Relaxed structures from a DFT study of SiH3CH3 adsorbed on Si-terminated CoSi2(111) precovered with 6.3 CH2CHCH2 per nm²

They can include metastable forms and reference structures, such as a clean host or a free molecule. Learned potentials proposed many of the starting structures, and made any amorphous part.

A slab (C22Co36H41Si73), relaxed in rev-vdW-DF2 with the first 54 atoms held:
172
Lattice="11.3475 0 0 -5.6737 9.8272 0 0 0 32.5" pbc="T T F"
Si 0 2.184 6
Si 3.783 2.184 6
Si 7.565 2.184 6
Si -1.891 5.46 6
Si 1.891 5.46 6
Si 5.674 5.46 6
Si -3.782 8.735 6
Si 0 8.735 6
Si 3.783 8.735 6
Co 1.891 1.092 6.772
Co 5.674 1.092 6.772
Co 9.456 1.092 6.772
Co 0 4.368 6.772
Co 3.783 4.368 6.772
Co 7.565 4.368 6.772
Co -1.891 7.643 6.772
Co 1.891 7.643 6.772
Co 5.674 7.643 6.772
Si 0 0 7.544
Si 3.783 0 7.544
Si 7.565 0 7.544
Si -1.891 3.276 7.544
Si 1.891 3.276 7.544
Si 5.674 3.276 7.544
Si -3.783 6.552 7.544
Si 0 6.552 7.544
Si 3.783 6.552 7.544
Si 1.891 1.092 9.088
Si 5.674 1.092 9.088
Si 9.456 1.092 9.088
Si 0 4.368 9.088
Si 3.783 4.368 9.088
Si 7.565 4.368 9.088
Si -1.891 7.643 9.088
Si 1.891 7.643 9.088
Si 5.674 7.643 9.088
Co 0 0 9.861
Co 3.783 0 9.861
Co 7.565 0 9.861
Co -1.891 3.276 9.861
Co 1.891 3.276 9.861
Co 5.674 3.276 9.861
Co -3.783 6.552 9.861
Co 0 6.552 9.861
Co 3.783 6.552 9.861
Si 0 2.184 10.633
Si 3.783 2.184 10.633
Si 7.565 2.184 10.633
Si -1.891 5.46 10.633
Si 1.891 5.46 10.633
Si 5.674 5.46 10.633
Si -3.782 8.735 10.633
Si 0 8.735 10.633
Si 3.783 8.735 10.633
Si 1.866 3.249 12.145
Si -1.885 3.283 12.15
Si 5.661 3.256 12.132
Si 3.788 6.529 12.133
Si -5.657 9.81 12.148
Si -1.928 9.788 12.149
Si 1.897 9.814 12.119
Si -3.756 6.532 12.158
Si -0.041 6.507 12.16
Co -0.034 8.702 12.906
Co 3.74 2.147 13.002
Co 7.534 2.154 12.997
Co 1.86 5.426 12.982
Co 5.658 5.425 13.021
Co 3.762 8.706 12.994
Co -0.02 2.184 13.058
Co -1.9 5.445 13.134
Co -3.783 8.691 13.083
Si 5.653 1.054 13.484
Si 9.442 1.068 13.504
Si 3.764 4.351 13.527
Si 1.865 7.627 13.47
Si 5.657 7.62 13.535
Si 1.871 1.065 13.579
Si 7.555 4.338 13.553
Si 0.015 4.38 13.659
Si -1.847 7.655 13.697
Si 4.504 2.57 15.214
Si 0.558 9.048 15.196
Si 8.239 2.499 15.261
Si 0.716 2.589 15.316
Si 2.566 5.835 15.257
Si 6.357 5.811 15.304
Si 4.469 9.11 15.294
Si -1.24 5.835 15.437
Si -3.115 9.101 15.392
Co 2.557 8.071 15.523
Co 6.37 1.418 15.566
Co 2.626 1.488 15.648
Co 10.19 1.47 15.553
Co 4.471 4.755 15.625
Co 6.346 8.003 15.617
Co 8.243 4.68 15.664
Co 0.698 4.782 15.933
Co -1.259 8.006 16.03
Si 0.692 0.407 16.645
Si 8.237 0.377 16.611
Si 4.513 0.476 16.61
Si -1.277 3.563 16.595
Si 2.676 3.629 16.607
Si 6.329 3.613 16.625
Si 4.434 6.938 16.605
Si 0.792 7.001 16.594
Si -3.207 6.851 16.693
C 0.654 4.391 18.048
C -0.878 8.262 18.106
C -0.488 3.434 18.319
C 0.508 7.686 18.336
H 9.762 0.272 18.431
H -0.128 2.404 18.395
C 2.05 3.894 18.382
H 2.913 6.62 18.417
C -1.032 9.74 18.418
C 8.75 0.705 18.479
H 8.909 1.796 18.488
C 6.323 3.287 18.52
H 0.429 5.356 18.501
H 6.719 6.156 18.466
C 3.912 7.094 18.465
H 1.246 8.485 18.459
C -4.816 9.779 18.545
H 4.277 2.432 18.615
H 6.984 2.408 18.582
C -3.623 6.605 18.556
H -1.626 7.651 18.606
H 3.726 8.162 18.625
H 5.917 8.862 18.59
H -3.77 9.438 18.552
H -2.576 4.728 18.928
H 2.663 4.656 18.883
H 3.72 0.138 18.971
H 5.492 0.341 18.97
H 2.049 2.987 19.003
H 6.834 4.092 19.067
H -3.773 7.563 19.068
C 5.04 2.949 19.205
H -1.046 3.666 19.237
H 0.563 7.037 19.225
C -2.759 5.712 19.364
H 4.876 5.449 19.559
C 4.662 6.519 19.612
C 8.117 0.295 19.768
C 0.603 0.751 19.778
H -0.436 1.019 19.994
H 2.32 9.051 19.954
C 4.786 3.2 20.494
H 2.584 0.824 20.569
C -2.215 6.008 20.551
C 1.529 1.083 20.688
H 7.894 2.213 20.67
C 5.025 7.195 20.71
C 7.778 1.13 20.759
H 4.818 8.262 20.832
H 3.838 2.919 20.955
H -2.367 6.981 21.028
H 5.515 3.709 21.132
H 0.871 4.939 21.064
H -1.603 5.284 21.093
H 2.56 5.485 21.231
H 5.556 6.701 21.526
H 0.753 7.967 21.541
H 1.255 1.624 21.596
H 7.367 0.752 21.695
C 1.616 5.326 21.774
H 1.791 4.553 22.537
Si 1.05 6.927 22.574
H -0.195 6.713 23.374
H 2.106 7.464 23.483

A slab (C22Co36H41Si73), relaxed in rev-vdW-DF2 with the first 54 atoms held:
172
Lattice="11.3475 0 0 -5.6737 9.8272 0 0 0 32.5" pbc="T T F"
Si 0 2.184 6
Si 3.783 2.184 6
Si 7.565 2.184 6
Si -1.891 5.46 6
Si 1.891 5.46 6
Si 5.674 5.46 6
Si -3.782 8.735 6
Si 0 8.735 6
Si 3.783 8.735 6
Co 1.891 1.092 6.772
Co 5.674 1.092 6.772
Co 9.456 1.092 6.772
Co 0 4.368 6.772
Co 3.783 4.368 6.772
Co 7.565 4.368 6.772
Co -1.891 7.643 6.772
Co 1.891 7.643 6.772
Co 5.674 7.643 6.772
Si 0 0 7.544
Si 3.783 0 7.544
Si 7.565 0 7.544
Si -1.891 3.276 7.544
Si 1.891 3.276 7.544
Si 5.674 3.276 7.544
Si -3.783 6.552 7.544
Si 0 6.552 7.544
Si 3.783 6.552 7.544
Si 1.891 1.092 9.088
Si 5.674 1.092 9.088
Si 9.456 1.092 9.088
Si 0 4.368 9.088
Si 3.783 4.368 9.088
Si 7.565 4.368 9.088
Si -1.891 7.643 9.088
Si 1.891 7.643 9.088
Si 5.674 7.643 9.088
Co 0 0 9.861
Co 3.783 0 9.861
Co 7.565 0 9.861
Co -1.891 3.276 9.861
Co 1.891 3.276 9.861
Co 5.674 3.276 9.861
Co -3.783 6.552 9.861
Co 0 6.552 9.861
Co 3.783 6.552 9.861
Si 0 2.184 10.633
Si 3.783 2.184 10.633
Si 7.565 2.184 10.633
Si -1.891 5.46 10.633
Si 1.891 5.46 10.633
Si 5.674 5.46 10.633
Si -3.782 8.735 10.633
Si 0 8.735 10.633
Si 3.783 8.735 10.633
Si 1.866 3.25 12.144
Si -1.886 3.284 12.15
Si 5.661 3.256 12.132
Si 3.787 6.529 12.133
Si -5.658 9.81 12.148
Si -1.927 9.788 12.148
Si 1.897 9.814 12.12
Si -3.756 6.532 12.158
Si -0.04 6.507 12.16
Co -0.033 8.702 12.906
Co 3.74 2.147 13.001
Co 7.534 2.155 12.997
Co 1.859 5.426 12.984
Co 5.657 5.425 13.021
Co 3.763 8.706 12.994
Co -0.02 2.184 13.057
Co -1.9 5.446 13.134
Co -3.783 8.691 13.083
Si 5.653 1.054 13.484
Si 9.442 1.068 13.503
Si 3.764 4.351 13.526
Si 1.865 7.628 13.471
Si 5.657 7.62 13.536
Si 1.871 1.065 13.577
Si 7.555 4.338 13.553
Si 0.013 4.38 13.658
Si -1.846 7.655 13.698
Si 4.505 2.57 15.212
Si 0.557 9.048 15.197
Si 8.241 2.5 15.26
Si 0.717 2.589 15.313
Si 2.568 5.837 15.257
Si 6.358 5.811 15.303
Si 4.469 9.11 15.295
Si -1.239 5.837 15.437
Si -3.115 9.101 15.392
Co 2.556 8.072 15.526
Co 6.371 1.419 15.565
Co 2.627 1.488 15.645
Co 10.192 1.471 15.552
Co 4.473 4.756 15.623
Co 6.346 8.003 15.619
Co 8.244 4.681 15.664
Co 0.7 4.784 15.928
Co -1.259 8.007 16.032
Si 0.694 0.409 16.644
Si 8.238 0.38 16.609
Si 4.513 0.478 16.608
Si -1.275 3.564 16.594
Si 2.678 3.628 16.6
Si 6.33 3.614 16.626
Si 4.436 6.936 16.607
Si 0.791 7.002 16.598
Si -3.209 6.85 16.696
C 0.661 4.391 18.044
C -0.879 8.267 18.106
C -0.481 3.435 18.316
C 0.503 7.686 18.343
H 9.765 0.285 18.427
H -0.122 2.404 18.39
C 2.058 3.893 18.374
H 2.902 6.654 18.416
C -1.031 9.745 18.417
C 8.752 0.715 18.475
H 8.906 1.806 18.484
C 6.326 3.29 18.521
H 0.439 5.353 18.501
H 6.721 6.15 18.478
C 3.913 7.101 18.468
H 1.245 8.483 18.467
C -4.813 9.781 18.545
H 4.28 2.434 18.617
H 6.99 2.414 18.583
C -3.622 6.603 18.561
H -1.631 7.66 18.604
H 3.756 8.175 18.627
H 5.921 8.864 18.59
H -3.766 9.442 18.553
H -2.566 4.731 18.927
H 2.67 4.656 18.873
H 3.723 0.146 18.972
H 5.495 0.347 18.965
H 2.057 2.987 18.998
H 6.833 4.098 19.066
H -3.773 7.562 19.073
C 5.044 2.948 19.208
H -1.033 3.667 19.238
H 0.554 7.032 19.229
C -2.745 5.716 19.361
H 4.801 5.425 19.577
C 4.637 6.504 19.62
C 8.122 0.3 19.763
C 0.604 0.755 19.777
H 2.331 9.054 19.941
H -0.436 1.022 19.992
C 4.792 3.197 20.497
C -2.177 6.02 20.536
H 2.584 0.837 20.568
C 1.528 1.092 20.687
H 7.893 2.214 20.674
C 5.033 7.172 20.711
C 7.782 1.13 20.758
H 1.464 5.124 20.839
H 4.885 8.25 20.821
H 3.843 2.919 20.96
H -2.327 6.996 21.009
H 5.521 3.707 21.134
H -1.546 5.303 21.067
H 5.541 6.66 21.531
H 1.253 1.636 21.592
H 7.373 0.747 21.694
H 0.564 7.834 21.855
H 2.346 7.868 21.948
Si 1.501 5.56 22.266
C 1.438 7.431 22.39
H 2.743 5.019 22.895
H 0.326 4.944 22.958
H 1.378 7.757 23.438

A slab (C22Co36H41Si73), relaxed in rev-vdW-DF2 with the first 54 atoms held:
172
Lattice="11.3475 0 0 -5.6737 9.8272 0 0 0 32.5" pbc="T T F"
Si 0 2.184 6
Si 3.783 2.184 6
Si 7.565 2.184 6
Si -1.891 5.46 6
Si 1.891 5.46 6
Si 5.674 5.46 6
Si -3.782 8.735 6
Si 0 8.735 6
Si 3.783 8.735 6
Co 1.891 1.092 6.772
Co 5.674 1.092 6.772
Co 9.456 1.092 6.772
Co 0 4.368 6.772
Co 3.783 4.368 6.772
Co 7.565 4.368 6.772
Co -1.891 7.643 6.772
Co 1.891 7.643 6.772
Co 5.674 7.643 6.772
Si 0 0 7.544
Si 3.783 0 7.544
Si 7.565 0 7.544
Si -1.891 3.276 7.544
Si 1.891 3.276 7.544
Si 5.674 3.276 7.544
Si -3.783 6.552 7.544
Si 0 6.552 7.544
Si 3.783 6.552 7.544
Si 1.891 1.092 9.088
Si 5.674 1.092 9.088
Si 9.456 1.092 9.088
Si 0 4.368 9.088
Si 3.783 4.368 9.088
Si 7.565 4.368 9.088
Si -1.891 7.643 9.088
Si 1.891 7.643 9.088
Si 5.674 7.643 9.088
Co 0 0 9.861
Co 3.783 0 9.861
Co 7.565 0 9.861
Co -1.891 3.276 9.861
Co 1.891 3.276 9.861
Co 5.674 3.276 9.861
Co -3.783 6.552 9.861
Co 0 6.552 9.861
Co 3.783 6.552 9.861
Si 0 2.184 10.633
Si 3.783 2.184 10.633
Si 7.565 2.184 10.633
Si -1.891 5.46 10.633
Si 1.891 5.46 10.633
Si 5.674 5.46 10.633
Si -3.782 8.735 10.633
Si 0 8.735 10.633
Si 3.783 8.735 10.633
Si 1.866 3.249 12.144
Si -1.886 3.283 12.15
Si 5.661 3.256 12.132
Si 3.787 6.528 12.133
Si -5.658 9.809 12.148
Si -1.927 9.787 12.149
Si 1.897 9.813 12.12
Si -3.756 6.531 12.158
Si -0.04 6.507 12.16
Co -0.033 8.701 12.906
Co 3.74 2.147 13.001
Co 7.534 2.154 12.997
Co 1.859 5.425 12.984
Co 5.657 5.425 13.021
Co 3.762 8.706 12.994
Co -0.02 2.184 13.057
Co -1.9 5.446 13.134
Co -3.783 8.69 13.083
Si 5.653 1.053 13.484
Si 9.442 1.068 13.503
Si 3.764 4.351 13.526
Si 1.865 7.627 13.471
Si 5.657 7.62 13.536
Si 1.871 1.064 13.577
Si 7.555 4.338 13.553
Si 0.013 4.379 13.658
Si -1.846 7.655 13.698
Si 4.505 2.57 15.212
Si 0.557 9.047 15.197
Si 8.24 2.499 15.261
Si 0.717 2.589 15.313
Si 2.568 5.837 15.257
Si 6.358 5.81 15.303
Si 4.468 9.109 15.295
Si -1.24 5.836 15.437
Si -3.115 9.1 15.392
Co 2.556 8.071 15.526
Co 6.37 1.418 15.566
Co 2.627 1.487 15.645
Co 10.191 1.47 15.552
Co 4.473 4.755 15.623
Co 6.346 8.003 15.619
Co 8.243 4.679 15.664
Co 0.7 4.783 15.928
Co -1.259 8.005 16.033
Si 0.693 0.408 16.644
Si 8.238 0.378 16.61
Si 4.513 0.477 16.608
Si -1.275 3.563 16.594
Si 2.678 3.628 16.6
Si 6.33 3.613 16.626
Si 4.436 6.935 16.607
Si 0.79 7.001 16.598
Si -3.209 6.849 16.696
C 0.66 4.389 18.044
C -0.879 8.265 18.107
C -0.481 3.434 18.316
C 0.503 7.684 18.343
H 9.766 0.287 18.426
H -0.122 2.403 18.389
C 2.057 3.893 18.374
H 2.901 6.661 18.416
C -1.031 9.743 18.417
C 8.751 0.714 18.476
H 8.903 1.806 18.486
C 6.325 3.289 18.521
H 0.437 5.352 18.501
H 6.72 6.149 18.478
C 3.915 7.101 18.468
H 1.244 8.481 18.468
C -4.813 9.78 18.546
H 4.28 2.431 18.616
H 6.992 2.414 18.584
C -3.623 6.602 18.561
H -1.631 7.657 18.604
H 3.766 8.176 18.629
H 5.921 8.863 18.59
H -3.766 9.441 18.553
H -2.567 4.729 18.926
H 2.669 4.657 18.873
H 3.723 0.144 18.972
H 5.495 0.345 18.965
H 2.057 2.988 18.999
H 6.831 4.098 19.067
H -3.772 7.561 19.073
C 5.044 2.945 19.208
H -1.033 3.666 19.238
H 0.554 7.03 19.229
C -2.746 5.714 19.361
H 4.792 5.417 19.573
C 4.635 6.497 19.618
C 8.123 0.294 19.762
C 0.603 0.753 19.778
H 2.338 9.048 19.939
H -0.436 1.02 19.993
C 4.791 3.192 20.497
C -2.179 6.016 20.536
H 2.584 0.834 20.569
C 1.528 1.089 20.688
H 7.883 2.204 20.677
C 5.037 7.159 20.711
C 7.777 1.12 20.759
H 4.896 8.238 20.823
H 1.434 5.074 20.855
H 3.844 2.912 20.96
H -2.329 6.991 21.011
H 5.52 3.701 21.135
H -1.55 5.298 21.067
H 5.541 6.641 21.53
H 1.252 1.633 21.594
H 7.371 0.733 21.694
H 0.558 7.806 21.84
H 2.341 7.827 21.91
Si 1.482 5.532 22.275
C 1.435 7.406 22.37
H 2.725 4.992 22.904
H 0.307 4.936 22.984
H 1.39 7.748 23.414

A slab (C22Co36H41Si73), relaxed in rev-vdW-DF2 with the first 54 atoms held:
172
Lattice="11.3475 0 0 -5.6737 9.8272 0 0 0 32.5" pbc="T T F"
Si 0 2.184 6
Si 3.783 2.184 6
Si 7.565 2.184 6
Si -1.891 5.46 6
Si 1.891 5.46 6
Si 5.674 5.46 6
Si -3.782 8.735 6
Si 0 8.735 6
Si 3.783 8.735 6
Co 1.891 1.092 6.772
Co 5.674 1.092 6.772
Co 9.456 1.092 6.772
Co 0 4.368 6.772
Co 3.783 4.368 6.772
Co 7.565 4.368 6.772
Co -1.891 7.643 6.772
Co 1.891 7.643 6.772
Co 5.674 7.643 6.772
Si 0 0 7.544
Si 3.783 0 7.544
Si 7.565 0 7.544
Si -1.891 3.276 7.544
Si 1.891 3.276 7.544
Si 5.674 3.276 7.544
Si -3.783 6.552 7.544
Si 0 6.552 7.544
Si 3.783 6.552 7.544
Si 1.891 1.092 9.088
Si 5.674 1.092 9.088
Si 9.456 1.092 9.088
Si 0 4.368 9.088
Si 3.783 4.368 9.088
Si 7.565 4.368 9.088
Si -1.891 7.643 9.088
Si 1.891 7.643 9.088
Si 5.674 7.643 9.088
Co 0 0 9.861
Co 3.783 0 9.861
Co 7.565 0 9.861
Co -1.891 3.276 9.861
Co 1.891 3.276 9.861
Co 5.674 3.276 9.861
Co -3.783 6.552 9.861
Co 0 6.552 9.861
Co 3.783 6.552 9.861
Si 0 2.184 10.633
Si 3.783 2.184 10.633
Si 7.565 2.184 10.633
Si -1.891 5.46 10.633
Si 1.891 5.46 10.633
Si 5.674 5.46 10.633
Si -3.782 8.735 10.633
Si 0 8.735 10.633
Si 3.783 8.735 10.633
Si 1.866 3.25 12.145
Si -1.885 3.284 12.15
Si 5.661 3.256 12.132
Si 3.788 6.529 12.133
Si -5.657 9.811 12.148
Si -1.928 9.789 12.149
Si 1.897 9.814 12.119
Si -3.756 6.532 12.158
Si -0.041 6.507 12.16
Co -0.034 8.702 12.906
Co 3.74 2.148 13.002
Co 7.534 2.155 12.996
Co 1.86 5.426 12.982
Co 5.658 5.426 13.021
Co 3.762 8.707 12.994
Co -0.02 2.185 13.058
Co -1.9 5.446 13.134
Co -3.783 8.692 13.083
Si 5.653 1.054 13.484
Si 9.442 1.069 13.504
Si 3.764 4.352 13.527
Si 1.865 7.628 13.469
Si 5.657 7.621 13.535
Si 1.871 1.065 13.579
Si 7.555 4.339 13.553
Si 0.015 4.38 13.659
Si -1.846 7.655 13.697
Si 4.505 2.571 15.214
Si 0.558 9.049 15.196
Si 8.239 2.5 15.261
Si 0.716 2.59 15.316
Si 2.566 5.836 15.257
Si 6.357 5.812 15.303
Si 4.468 9.111 15.294
Si -1.239 5.836 15.437
Si -3.115 9.102 15.392
Co 2.557 8.072 15.523
Co 6.37 1.419 15.566
Co 2.627 1.49 15.648
Co 10.19 1.471 15.553
Co 4.472 4.756 15.625
Co 6.346 8.005 15.617
Co 8.243 4.681 15.663
Co 0.699 4.783 15.933
Co -1.259 8.007 16.031
Si 0.692 0.409 16.645
Si 8.237 0.378 16.611
Si 4.514 0.477 16.61
Si -1.277 3.564 16.595
Si 2.676 3.63 16.608
Si 6.329 3.614 16.626
Si 4.434 6.939 16.604
Si 0.792 7.003 16.593
Si -3.207 6.852 16.692
C 0.653 4.393 18.048
C -0.878 8.263 18.107
C -0.489 3.436 18.319
C 0.508 7.687 18.336
H 9.761 0.27 18.433
H -0.129 2.406 18.395
C 2.049 3.895 18.383
H 2.917 6.613 18.418
C -1.033 9.741 18.419
C 8.75 0.707 18.48
H 8.912 1.798 18.486
C 6.323 3.284 18.52
H 0.429 5.358 18.499
H 6.717 6.153 18.459
C 3.912 7.096 18.464
H 1.246 8.487 18.458
C -4.815 9.781 18.545
H 4.275 2.436 18.618
H 6.977 2.399 18.578
C -3.627 6.605 18.553
H -1.626 7.652 18.608
H 3.717 8.163 18.622
H 5.916 8.866 18.59
H -3.77 9.439 18.552
H -2.572 4.733 18.927
H 2.661 4.656 18.885
H 3.719 0.139 18.971
H 5.49 0.343 18.971
H 2.047 2.987 19.003
H 6.842 4.083 19.068
H -3.781 7.563 19.065
C 5.038 2.955 19.206
H -1.047 3.668 19.237
H 0.565 7.038 19.224
C -2.765 5.713 19.365
H 4.889 5.462 19.563
C 4.668 6.531 19.612
C 8.115 0.302 19.769
C 0.605 0.754 19.777
H -0.434 1.022 19.994
H 2.311 9.059 19.955
C 4.783 3.217 20.492
H 2.586 0.83 20.567
C -2.238 6.008 20.561
C 1.531 1.087 20.686
H 7.906 2.223 20.668
C 5.028 7.213 20.706
C 7.783 1.141 20.758
H 4.813 8.279 20.827
H 3.833 2.943 20.954
H 0.839 5.048 21.045
H -2.402 6.978 21.04
H 5.513 3.728 21.128
H -1.628 5.284 21.107
H 2.505 5.672 21.175
H 5.564 6.725 21.524
H 0.585 8.065 21.531
H 1.258 1.629 21.594
H 7.368 0.767 21.696
C 1.582 5.469 21.738
H 1.811 4.705 22.496
Si 0.958 7.04 22.555
H -0.251 6.767 23.388
H 2.012 7.629 23.435

A slab (C22Co36H41Si73), relaxed in rev-vdW-DF2 with the first 54 atoms held:
172
Lattice="11.3475 0 0 -5.6737 9.8272 0 0 0 32.5" pbc="T T F"
Si 0 2.184 6
Si 3.783 2.184 6
Si 7.565 2.184 6
Si -1.891 5.46 6
Si 1.891 5.46 6
Si 5.674 5.46 6
Si -3.782 8.735 6
Si 0 8.735 6
Si 3.783 8.735 6
Co 1.891 1.092 6.772
Co 5.674 1.092 6.772
Co 9.456 1.092 6.772
Co 0 4.368 6.772
Co 3.783 4.368 6.772
Co 7.565 4.368 6.772
Co -1.891 7.643 6.772
Co 1.891 7.643 6.772
Co 5.674 7.643 6.772
Si 0 0 7.544
Si 3.783 0 7.544
Si 7.565 0 7.544
Si -1.891 3.276 7.544
Si 1.891 3.276 7.544
Si 5.674 3.276 7.544
Si -3.783 6.552 7.544
Si 0 6.552 7.544
Si 3.783 6.552 7.544
Si 1.891 1.092 9.088
Si 5.674 1.092 9.088
Si 9.456 1.092 9.088
Si 0 4.368 9.088
Si 3.783 4.368 9.088
Si 7.565 4.368 9.088
Si -1.891 7.643 9.088
Si 1.891 7.643 9.088
Si 5.674 7.643 9.088
Co 0 0 9.861
Co 3.783 0 9.861
Co 7.565 0 9.861
Co -1.891 3.276 9.861
Co 1.891 3.276 9.861
Co 5.674 3.276 9.861
Co -3.783 6.552 9.861
Co 0 6.552 9.861
Co 3.783 6.552 9.861
Si 0 2.184 10.633
Si 3.783 2.184 10.633
Si 7.565 2.184 10.633
Si -1.891 5.46 10.633
Si 1.891 5.46 10.633
Si 5.674 5.46 10.633
Si -3.782 8.735 10.633
Si 0 8.735 10.633
Si 3.783 8.735 10.633
Si 1.866 3.25 12.145
Si -1.885 3.283 12.149
Si 5.661 3.256 12.132
Si 3.788 6.529 12.132
Si -5.658 9.811 12.148
Si -1.927 9.789 12.148
Si 1.896 9.813 12.12
Si -3.756 6.531 12.158
Si -0.04 6.507 12.16
Co -0.034 8.702 12.909
Co 3.74 2.148 13.003
Co 7.534 2.154 12.997
Co 1.861 5.426 12.982
Co 5.658 5.425 13.021
Co 3.762 8.707 12.993
Co -0.02 2.185 13.058
Co -1.9 5.444 13.133
Co -3.784 8.692 13.081
Si 5.653 1.055 13.485
Si 9.443 1.068 13.504
Si 3.764 4.352 13.528
Si 1.865 7.627 13.47
Si 5.657 7.62 13.533
Si 1.871 1.066 13.578
Si 7.555 4.338 13.553
Si 0.015 4.381 13.66
Si -1.849 7.653 13.693
Si 4.505 2.572 15.214
Si 0.565 9.052 15.196
Si 8.241 2.499 15.261
Si 0.716 2.591 15.316
Si 2.566 5.835 15.258
Si 6.358 5.81 15.303
Si 4.471 9.11 15.293
Si -1.239 5.837 15.435
Si -3.114 9.105 15.387
Co 2.56 8.07 15.524
Co 6.371 1.421 15.566
Co 2.626 1.492 15.647
Co 10.191 1.47 15.553
Co 4.472 4.756 15.626
Co 6.35 8.004 15.614
Co 8.244 4.68 15.663
Co 0.698 4.784 15.935
Co -1.256 8.01 16.02
Si 0.694 0.408 16.642
Si 8.241 0.377 16.612
Si 4.513 0.478 16.605
Si -1.276 3.562 16.597
Si 2.676 3.631 16.611
Si 6.33 3.614 16.627
Si 4.438 6.938 16.605
Si 0.792 7.004 16.594
Si -3.205 6.853 16.688
C 0.651 4.398 18.05
C -0.88 8.27 18.097
C -0.483 3.431 18.319
C 0.506 7.698 18.333
H 9.768 0.289 18.432
H -0.114 2.403 18.386
C 2.05 3.91 18.387
H 2.919 6.663 18.428
H 1.243 8.499 18.449
C -1.037 9.746 18.413
C 8.748 0.704 18.483
H 8.889 1.797 18.499
C 6.322 3.29 18.522
H 0.416 5.361 18.502
H 6.729 6.155 18.467
C 3.933 7.105 18.468
H -3.766 9.43 18.543
C -4.811 9.775 18.538
H 4.277 2.431 18.61
H 6.986 2.413 18.587
C -3.612 6.602 18.551
H -1.628 7.657 18.592
H 3.782 8.179 18.631
H 5.921 8.86 18.582
H -2.57 4.719 18.901
H 2.666 4.68 18.872
H 3.714 0.144 18.963
H 5.485 0.348 18.967
H 2.054 3.009 19.02
H 6.827 4.097 19.071
H -3.757 7.558 19.07
C 5.037 2.947 19.204
H -1.038 3.652 19.242
H 0.56 7.055 19.225
C -2.741 5.702 19.344
H 4.843 5.427 19.555
C 4.674 6.505 19.607
C 8.124 0.273 19.77
C 0.614 0.744 19.775
H -0.421 1.026 19.99
H 2.358 9.026 19.951
C 4.778 3.196 20.492
C -2.173 5.99 20.522
H 2.593 0.781 20.573
C 1.541 1.054 20.691
H 7.853 2.184 20.678
H 1.569 5.518 20.724
C 5.081 7.168 20.698
C 7.764 1.098 20.763
H 4.921 8.243 20.821
H 3.831 2.911 20.952
H -1.551 5.261 21.047
H -2.315 6.962 21.005
H 5.504 3.705 21.133
H 5.605 6.653 21.506
H 1.273 1.589 21.603
H 7.364 0.708 21.7
C 1.496 5.964 21.727
H 0.665 6.685 21.724
H 2.432 6.508 21.918
H -0.01 3.825 22.665
H 2.371 3.676 23.046
Si 1.213 4.619 23.003
H 1.029 5.198 24.367
